Simulation summary

When tungsten replacing silicon in zircon-type hafnium silicate is calculated with DFT-HSE06 (remark: spin-orbit coupling matters here, and is left out; less sure for a partly filled d or f shell; the host's gap may be too narrow), the trap level Et − Ev (-/4-) is 6.19 eV and the trap depth Ec − Et (-/4-) is 1.06 eV.
We ran r2SCAN+rVV10 on Pca2₁ Hf0.75Zr0.25O2 with 6.25% Ca on cation sites, compensated by vacancies on 3.12% of O sites (cell and ions relaxed to zero stress, single Hf23Zr7Ca2O62 SQS cell) and found that its average Bader charge of Ca is 1.58 e, its average Bader charge of Hf is 2.72 e, its average Bader charge of Zr is 2.68 e and its average Bader charge of O is -1.36 e.
When the reaction ScCp2Cl(g) + 1/2 Si2H6(g) → ScSi(s) + 2 CpH(g) + HCl(g) is calculated with r2SCAN+rVV10//rev-vdW-DF2 (remark: this method missed its lab check, putting depositions too far uphill), the electronic energy of reaction is 2.66 eV, the reaction free energy at 200 °C with each gas at 1 bar is 1.75 eV, the reaction free energy at 300 °C with each gas at 1 bar is 1.55 eV and the reaction free energy at 400 °C with each gas at 1 bar is 1.36 eV.
When the gas-phase dissociative ionization e⁻ + HfCl(NMe2) → HfCl + NMe2⁺ (rearranged) + 2 e⁻ is calculated with r2SCAN-D4//ωB97X-D3(BJ) (remark: not checked against measurements; the spin-orbit correction may lower a closed shell slightly too much), the thermochemical threshold at 0 K is 10.06 eV.
When an O atom (neighbours Ga at 1.96 Å (which has 5 O), Ga at 1.96 Å (5 O), In at 2.22 Å (5 O)) in amorphous In-Ga-Zn oxide (In:Ga:Zn = 1:4:1) (defect-free, quenched sample 1, 1 eV broadening, energy scale calibrated to ZnO's measured peak) is calculated with r2SCAN with a full core hole (remark: such values missed their lab check; a learned potential made the glass), the O K-edge XANES onset energy at σ = 0.25 Mb is 531.62 eV, the O K-edge XAS intensity-weighted average energy (IWAE, 528–548 eV) is 538.40 eV, the O K-edge XANES peak energy (peak 1 of 3) is 533.8 eV, the O K-edge XAS peak position (peak 2 of 3) is 537.6 eV and the O K-edge XANES peak position (peak 3 of 3) is 538.9 eV.
When Ge-O bond rupture in the SiGe-oxide model cluster Ge(OH)3-OSiH3 by the F⁻ anion in aqueous media (extra explicit waters: 4, etchant: 1 M, mechanism: associative) is calculated with r2SCAN-D4/SMD//B3LYP-D4 (remark: this method missed its lab check; the change with temperature is unreliable), the common logarithm of the transition-state theory (TST) rate per bond per second in 1 molar etchant at 80 °C is 5.0.
We ran r2SCAN+rVV10//rev-vdW-DF2 on splitting of Hf(NH2)F* into HfF* + NH2* on the mixed hafnium/nitrogen-terminated HfN(100) surface (remark: this method puts whole depositions too far uphill) and found that its reaction energy for separately adsorbed reactants and products is 1.36 eV.
When a surface Ti atom (bonded to 8 Si, and to P of the adsorbate; level with the adsorbate-free surface's top heavy atom) beside reacted PCl3 (split into P (on Si and Ti) and 3 × Cl (on Ti)) on clean (001) face of TiSi2 in the C54 structure (adsorbate coverage of 0.64 per nm²) is calculated with r2SCAN ΔSCF on r2SCAN+rVV10 geometries (remark: its lab check passed, but had no case like this; the thin slab distorts; the surface is metastable, as it has a lower form; other products may be lower), the Ti 2p3/2 relative binding energy (substrate line set to zero) is 0.48 eV, the Ti 2p3/2 XPS shift due to initial-state effects, measured from the substrate's own peak is 0.77 eV and the ΔBE_final(Ti 2p3/2) vs. substrate peak is -0.29 eV.
When the aqueous cleavage of the Si-O bond of Si(OH)2-O in the ring Si(OH)2O(SiH2O)3 (a cluster model of SiO2) by H2F3⁻ (extra explicit waters: 3, etchant: 1 M, mechanism: associative) is calculated with LC-ωPBE-D3(BJ)/SMD//B3LYP-D4 (remark: this method missed its lab check), the G_rel of the reactant complex (RC) at 25 °C, with the infinitely separated reactants set to zero is 19.8 kJ mol⁻¹, the G_rel of the Si–F bond-forming, H-transfer transition state TS1 (25 °C, zero at separated reactants) is 47.5 kJ mol⁻¹, the Gibbs free energy of the intermediate (adduct) relative to the separated reactants at 25 °C is 39.9 kJ mol⁻¹, the free-energy change from the separated reactants to the second transition state (Si–O bond scission accompanied by hydrogen transfer) at 25 °C is 46.7 kJ mol⁻¹ and the relative free energy of the product complex (PC) at 25 °C, with the sum of the isolated reactants set to zero is 13.8 kJ mol⁻¹.
When a zirconium vacancy defect in zirconium silicate (I41/amd) (charge -1, spin 1/2, about C1 symmetry, nucleus: O with 1 Si at 1.63 Å and 2 Zr at 2.13 to 2.34 Å, 2.76 Å from the atom with the most spin) is calculated with r2SCAN on HSE06 geometries (remark: this charge is never the stable one; the state is in doubt; in a test radical the isotropic part was over 25% off the all-electron value), the ¹⁷O A_iso is -8.08 MHz and the axial component of the ¹⁷O hyperfine tensor, (A∥ − A_iso)/2 is -7.17 MHz.
We ran DFT-HSE06 on platinum replacing gallium in GaAl7N8 (Cm) (chemically ordered alloy) and found that its shortest Pt–N separation, defect charge -1 is 2.08 Å, its Pt off-site displacement, q = -1 is 0.20 Å, its shortest Pt–N separation, defect charge -2 is 2.05 Å, its Pt off-site displacement, q = -2 is 0.44 Å, its shortest Pt–N separation, defect charge -3 is 2.09 Å and its Pt off-site displacement, q = -3 is 0.56 Å.
We ran DFT-HSE06 on Os on Ti's site in tetragonal SrTiO3 (I4/mcm) (charge +2, spin 1, about C1 symmetry, nucleus: Ti with 6 O at 1.88 to 2.01 Å, 3.94 Å from the atom with the most spin) (remark: some of the distortion may be the host's own) and found that its N↑ − N↓ in the atom's Voronoi cell is 0.006 electrons, its net p-electron spin within the atom's projector augmented-wave sphere is -0.001 electrons and its atomic d spin population ρd (PAW sphere) is 0.006 electrons.
We ran optB88-vdW//rev-vdW-DF2 on the SiCl3–Cl bond-breaking step SiCl4* → SiCl3* + Cl* on Ni-terminated δ-Ni2Si(100) (b < a < c) with 15.3 Si nm⁻² preadsorbed (supercell area of 1.05 nm²) (remark: not checked against measurements) and found that its reaction energy for separately adsorbed reactants and products is -0.92 eV.
When ruthenium replacing zirconium in PZT 50/50 (R3m) is calculated with DFT-r2SCAN, the Bader charge of the Ru atom in charge state +4 is 2.36 e, the Bader charge of the Ru atom in charge state +3 is 2.29 e, the Bader charge of the Ru atom in charge state +2 is 2.21 e, the Bader charge of the Ru atom in charge state +1 is 2.10 e, the Bader charge of the Ru atom in charge state 0 is 1.85 e and the Bader charge of the Ru atom in charge state -1 is 1.56 e.
We ran TASK on r2SCAN geometries on C-doped GaAlAs2 (P-4m2, 3.12% of Al sites substituted, 3.4×10²⁰ cm⁻³) (ordered alloy, periodic dopants in charge state q = 0, undoped lattice parameters from r2SCAN, w/o SOC) (remark: not checked against measurements; one dopant per cell can't show mixed charge states) and found that its free carriers per dopant in the host bands is 0.00.
When SiH3Cl* → SiH2Cl* + H*, Co/Si-terminated CoSi(100), 3.2 Me-amd nm⁻² precoverage (1.56 nm² cell, Me-amd: N,N'-dimethylacetamidinate) is calculated with r2SCAN+rVV10//rev-vdW-DF2 (remark: the same calculation in rev-vdW-DF2 missed its lab check on clean surfaces' barriers; the layer has a lower arrangement that the search missed; the surface itself rearranges; the layer rearranges into a higher form than its reference, and a lower one may exist; the slab's lower magnetic state isn't used; the clean surface's cell may differ in width), the transition-state destabilization relative to the clean surface, both energies referenced to the gas (positive = less stable) is 0.87 eV.